Calculated properties

Cu₂ZnVS₄ in I4̄, tetragonal
functional: PET-OMat-S (machine-learned potential)
lowest optical phonon at the zone centre (negative if imaginary): 73.39 cm⁻¹

La2Co17 in R-3m
functional: PBEsol
lowest optical phonon at the zone centre (negative if imaginary): 84.66 cm⁻¹

RbGeCl₃ in Amm2, orthorhombic
functional: PET-MAD-S 1.6 (machine-learned potential)
lowest optical phonon at the zone centre (negative if imaginary): -136.1 cm⁻¹

HfPoSe4 in P2/m
functional: rVV10
lowest optical phonon at the zone centre (negative if imaginary): 33.28 cm⁻¹

Li₃Cu₃P₂S₈ in P1, triclinic
functional: PET-OMat-S (machine-learned potential)
lowest optical phonon at the zone centre (negative if imaginary): 65.28 cm⁻¹

C2N2Te3 in Pnma
functional: rVV10
lowest optical phonon at the zone centre (negative if imaginary): 23.94 cm⁻¹

YTi₂Ir₂ in I4/mmm, tetragonal
functional: PBEsol
lowest optical phonon at the zone centre (negative if imaginary): 99.17 cm⁻¹

PuRh2 in Fd-3m
functional: r2SCAN
remark: doubtful
lowest optical phonon at the zone centre (negative if imaginary): 64.36 cm⁻¹

Hg₄ZnSe₄Te in Imm2, orthorhombic
functional: Stillinger-Weber (force field)
lowest optical phonon at the zone centre (negative if imaginary): 35.82 cm⁻¹

NpSbS in P4/nmm, tetragonal
functional: HSE06
remark: doubtful
lowest optical phonon at the zone centre (negative if imaginary): -140.2 cm⁻¹

Nb16AgAu in C2/m
functional: PET-MAD-S 1.6 (machine-learned potential)
lowest optical phonon at the zone centre (negative if imaginary): 54.57 cm⁻¹

LiNaAl₂Se₄ in I4̄2m, tetragonal
functional: r2SCAN
lowest optical phonon at the zone centre (negative if imaginary): 78.88 cm⁻¹